{"formula": "PtSTe", "sg": "Cm", "xc": "DFT (PBE)", "E_form [eV/atom]": -0.16}